Calculated properties

[DFT (PBE)] ScGaN2 (space group No. 123): enthalpy of mixing ΔH_mix from the Fm-3m end members ScN and GaN = 83.69 meV atom⁻¹